Relaxed structures from a DFT study of the reaction Si-OH + H2S → Si-SH + H2O of one molecule with one Si-OH bond in amorphous SiO2 with one OH group to six Si (modelled as Si36O75H6)

They can include metastable forms, forms that only their symmetry keeps from distorting, and reference structures, such as a clean host or a free molecule. Many lattices were held, and may come from another functional. Learned potentials proposed many of the starting structures, and made any amorphous part.

A cell of the film with the gas or its products, at a minimum along the reaction's path (8 H, 75 O, 1 S and 36 Si atoms), relaxed in r2SCAN+rVV10:
120
Lattice="11.6697 0.0801 -0.1627 0.0801 11.7104 -0.3259 -0.1618 -0.3244 12.2447" pbc="T T T"
O 9.546 11.708 -0.308
O 7.957 6.954 -0.152
H 11.396 4.427 -0.148
O 0.468 4.962 -0.083
O 1.972 2.796 0.063
O 1.768 8.533 0.237
Si 1.937 4.381 0.319
O 0.136 1.003 0.44
Si 1.71 1.24 0.357
Si 5.356 2.558 0.562
O 9.622 2.561 0.599
O 4.859 1.023 0.811
O 6.953 2.62 0.766
Si 10.314 1.091 0.86
Si 8.294 7.091 1.422
O 2.413 0.781 1.747
O 4.638 3.492 1.653
O 9.724 6.35 1.705
Si 1.378 8.6 1.819
O 2.255 4.659 1.881
O 4.314 10.61 1.923
O 8.474 8.598 2.033
O 0.423 9.889 2.038
Si 3.975 0.466 2.067
O 7.058 6.386 2.232
O 0.599 7.213 2.166
O 10.349 0.806 2.446
Si 3.71 4.46 2.553
O 4.444 5.874 2.644
Si 10.937 6.752 2.73
O 5.317 8.331 2.667
O 2.701 8.711 2.754
H 0.505 10.448 2.824
Si 5.698 6.801 3.014
Si 4.151 9.396 2.982
O 4.391 1.232 3.411
O 11.281 5.427 3.569
Si 9.039 8.814 3.557
O 10.399 7.94 3.702
Si 10.807 1.287 3.915
O 11.191 2.854 3.893
O 3.498 3.725 3.97
O 9.297 10.341 3.962
O 0.47 0.355 4.521
Si 3.919 2.275 4.539
O 4.319 9.942 4.502
Si 10.815 4.269 4.574
O 5.91 6.632 4.612
O 7.974 8.225 4.602
O 9.219 4.305 4.924
O 7.133 0.019 4.984
O 9.631 1.056 5.002
Si 8.763 11.477 4.995
H 6.608 0.79 5.234
O 2.665 1.663 5.329
O 5.239 2.459 5.443
Si 7.059 7.309 5.531
Si 1.53 0.597 5.742
O 2.285 10.886 5.807
O 11.614 4.464 5.972
Si 3.835 10.398 5.979
O 7.884 6.142 6.249
Si 8.43 4.637 6.316
O 8.979 11.024 6.545
O 7.218 3.621 6.6
O 6.437 8.27 6.647
Si 5.664 3.257 6.783
O 4.586 -0.038 6.895
O 4.714 4.558 6.946
O 0.761 1.253 6.981
O 4.029 9.183 7.036
O 9.494 4.541 7.528
Si 11.108 4.603 7.509
Si 5.252 8.357 7.727
O 11.215 10.395 7.814
O 2.487 5.784 7.872
O 1.154 8.169 7.933
Si 9.879 11.312 7.857
O 5.463 2.212 7.998
Si 4.06 5.467 8.117
O 10.213 1.175 8.162
O 4.772 6.899 8.176
Si 4.804 0.773 8.297
Si 0.037 1.698 8.347
O -0.064 5.893 8.341
O 0.021 3.291 8.525
Si 1.331 6.678 8.564
S 9.173 7.802 8.64
Si 0.747 9.532 8.719
O 2.043 10.506 8.766
O 5.896 9.057 9.025
O 3.398 0.967 9.08
H 8.239 8.651 9.094
H 7.885 6.268 9.213
O 9.102 11.053 9.242
O 5.797 -0.045 9.256
O 4.239 4.602 9.458
O 0.835 1.125 9.617
O 7.195 5.69 9.623
Si 2.165 0.226 9.805
H 9.771 7.708 9.85
Si 5.841 10.385 9.931
O 1.608 6.888 10.156
O 0.368 9.18 10.266
O 7.983 1.421 10.849
O 4.492 10.239 10.786
O 7.153 10.577 10.861
Si 8.352 -0.171 10.951
Si 4.382 4.338 11.026
Si 7.178 5.411 11.199
Si 0.748 7.867 11.152
O 4.742 2.764 11.335
O 2.268 0.086 11.415
O 10.999 7.263 11.395
H 4.287 10.924 11.435
O 8.049 4.058 11.525
O 5.62 5.19 11.637
O 2.97 4.733 11.712
H 11.095 6.356 11.739
Si 8.069 2.536 12.038

A cell of the film with the gas or its products, at a minimum along the reaction's path (8 H, 75 O, 1 S and 36 Si atoms), relaxed in r2SCAN+rVV10:
120
Lattice="11.6697 0.0801 -0.1627 0.0801 11.7104 -0.3259 -0.1618 -0.3244 12.2447" pbc="T T T"
O 9.518 11.687 -0.319
Si 8.135 2.812 -0.158
O 0.475 5.134 -0.074
O 7.829 6.934 -0.01
O 1.922 2.903 0.125
O 1.722 8.445 0.232
O 0.06 1.083 0.303
Si 1.635 1.334 0.307
Si 1.911 4.498 0.328
H 11.45 5.262 0.434
O 9.519 2.534 0.648
Si 5.275 2.591 0.607
O 4.703 1.08 0.831
Si 10.28 1.096 0.826
O 6.867 2.511 0.815
Si 8.214 7.099 1.542
O 2.256 0.797 1.712
O 4.613 3.566 1.697
O 9.644 6.35 1.817
Si 1.32 8.617 1.807
O 2.255 4.808 1.877
O 4.173 10.617 1.887
O 0.427 9.955 1.966
Si 3.807 0.473 2.055
O 8.426 8.631 2.084
O 0.463 7.291 2.178
O 10.405 0.786 2.401
O 7.02 6.419 2.423
Si 3.662 4.508 2.606
O 5.246 8.359 2.651
H 0.536 10.557 2.715
O 4.424 5.886 2.836
Si 10.857 6.814 2.818
O 2.632 8.688 2.758
Si 4.067 9.412 2.965
Si 5.641 6.872 3.147
O 4.212 1.207 3.415
O 11.309 5.495 3.603
Si 8.987 8.92 3.596
O 11.184 2.909 3.766
O 10.295 7.975 3.802
Si 10.834 1.336 3.853
O 9.334 10.444 3.946
O 3.351 3.706 3.965
O 0.495 0.417 4.484
Si 3.83 2.281 4.544
Si 10.791 4.283 4.521
O 4.248 9.969 4.476
O 7.856 8.49 4.647
O 9.178 4.354 4.794
O 5.83 6.843 4.756
O 7.167 0.099 5.047
O 9.658 1.157 4.954
Si 8.811 11.578 4.995
H 6.656 0.908 5.176
O 5.216 2.482 5.342
O 2.644 1.704 5.452
Si 7.057 7.49 5.599
Si 1.491 0.622 5.763
O 2.237 10.901 5.812
O 11.539 4.395 5.942
Si 3.792 10.407 5.968
O 8.004 6.309 6.118
Si 8.393 4.754 6.168
O 7.107 3.835 6.434
O 9.084 11.139 6.54
Si 5.622 3.291 6.684
O 6.509 8.358 6.821
O 4.546 -0.026 6.86
O 4.549 4.485 6.895
O 0.637 1.262 6.954
O 4.021 9.168 6.992
O 9.403 4.572 7.41
Si 11.014 4.684 7.463
Si 5.206 8.348 7.764
O 11.252 10.436 7.847
O 5.603 2.195 7.875
O 2.418 5.818 7.92
O 11.521 6.155 7.88
O 1.258 8.287 7.936
Si 9.927 11.377 7.897
Si 3.984 5.441 8.077
O 4.765 6.839 8.075
Si 4.899 0.783 8.231
O 10.249 1.237 8.333
Si 0.048 1.813 8.348
O -0.002 3.409 8.486
Si 1.236 6.756 8.498
O 2.137 10.707 8.649
Si 0.889 9.681 8.681
O 5.893 -0.119 9.117
O 3.566 1.086 9.107
O 5.657 9 9.157
O 9.112 11.021 9.243
O 4.211 4.566 9.406
H 8.268 5.378 9.394
O 0.99 1.343 9.554
O 7.402 5.722 9.693
Si 2.274 0.39 9.771
Si 5.815 10.408 9.908
O 10.079 5.015 9.955
O 1.315 6.882 10.126
H 10.236 5.91 10.319
O 0.63 9.395 10.261
H 10.673 4.459 10.481
H 9.863 8.65 10.591
O 4.48 10.529 10.786
O 7.14 10.544 10.827
Si 8.328 -0.188 10.938
O 7.929 1.401 10.863
Si 4.338 4.38 10.988
Si 0.689 8.019 11.119
Si 7.139 5.42 11.256
O 2.253 0.227 11.377
O 4.722 2.832 11.377
O 5.539 5.313 11.54
S 10.331 7.758 11.48
H 4.445 11.226 11.461
O 7.877 4.021 11.646
O 2.922 4.788 11.65

A cell of the film after the reaction, with the volatile product taken out (6 H, 74 O, 1 S and 36 Si atoms), relaxed in r2SCAN+rVV10:
117
Lattice="11.6697 0.0801 -0.1627 0.0801 11.7104 -0.3259 -0.1618 -0.3244 12.2447" pbc="T T T"
O 9.54 11.718 -0.324
O 1.915 2.906 0.038
H 11.393 4.982 -0.02
O 7.877 6.931 -0.006
O 1.651 8.496 0.215
Si 1.678 1.346 0.332
Si 1.944 4.501 0.269
O 0.114 1.054 0.419
Si 5.34 2.627 0.556
O 9.587 2.575 0.59
O 6.94 2.677 0.728
O 4.838 1.094 0.818
Si 10.295 1.117 0.845
O 4.647 3.582 1.645
Si 8.23 7.085 1.554
O 2.38 0.89 1.727
O 2.256 4.748 1.841
Si 1.286 8.623 1.796
O 9.635 6.32 1.882
O 4.238 10.652 1.887
Si 3.925 0.516 2.048
O 0.344 9.929 1.977
O 8.44 8.618 2.086
O 0.51 7.257 2.201
O 10.33 0.832 2.432
O 6.995 6.423 2.388
Si 3.679 4.505 2.558
O 5.237 8.378 2.69
O 2.62 8.758 2.71
O 4.401 5.909 2.78
Si 10.886 6.802 2.822
H 0.408 10.485 2.766
Si 4.062 9.449 2.96
Si 5.627 6.873 3.129
O 4.355 1.24 3.407
Si 9.009 8.891 3.597
O 11.306 5.514 3.682
O 11.098 2.931 3.838
O 10.359 8.008 3.779
Si 10.762 1.353 3.896
O 3.421 3.715 3.936
O 9.284 10.426 3.955
O 0.431 0.449 4.527
Si 3.886 2.291 4.526
O 4.203 10.004 4.479
Si 10.767 4.316 4.595
O 5.838 6.79 4.736
O 7.926 8.361 4.652
O 9.171 4.424 4.937
O 7.1 0.065 5.018
O 9.584 1.141 4.987
Si 8.739 11.55 4.998
H 6.574 0.854 5.2
O 2.656 1.693 5.361
O 5.238 2.491 5.386
Si 7.029 7.46 5.61
Si 1.481 0.666 5.761
O 2.204 10.941 5.836
O 11.546 4.397 6.01
Si 3.756 10.437 5.974
Si 8.378 4.766 6.319
O 7.883 6.291 6.302
O 8.99 11.093 6.54
O 7.151 3.766 6.578
Si 5.625 3.292 6.735
O 6.444 8.43 6.735
O 4.527 -0.006 6.872
O 4.597 4.534 6.879
O 0.703 1.358 6.979
O 3.973 9.205 7.01
Si 11.044 4.657 7.527
O 9.419 4.645 7.561
Si 5.19 8.4 7.742
O 11.213 10.417 7.788
O 5.502 2.224 7.939
O 2.435 5.824 7.856
O 1.179 8.244 7.909
Si 9.883 11.346 7.862
Si 4.005 5.48 8.052
O 11.548 6.071 8.081
O 4.767 6.887 8.065
O 10.206 1.209 8.232
Si 4.825 0.794 8.262
Si 0.012 1.779 8.372
Si 1.282 6.739 8.523
O -0.07 3.369 8.59
Si 0.799 9.623 8.679
O 2.074 10.62 8.707
O 3.458 1.044 9.099
O 5.703 9.039 9.12
O 5.834 -0.07 9.166
H 8.264 5.793 9.23
O 9.113 11.017 9.239
O 4.228 4.612 9.387
O 0.877 1.225 9.599
O 7.407 5.905 9.662
Si 2.2 0.318 9.798
Si 5.815 10.423 9.922
O 1.519 6.92 10.123
O 0.464 9.313 10.24
O 7.978 1.424 10.821
O 4.485 10.461 10.816
O 7.143 10.588 10.835
Si 8.347 -0.17 10.931
Si 4.393 4.379 10.959
H 9.812 8.481 10.957
Si 0.668 7.933 11.088
Si 7.227 5.458 11.202
S 10.378 7.294 11.241
O 4.74 2.814 11.318
O 2.253 0.187 11.406
O 8.062 4.072 11.457
O 5.644 5.252 11.497
H 4.425 11.172 11.472
O 3.014 4.804 11.676
Si 8.062 2.554 11.998
O 0.411 4.88 12.041
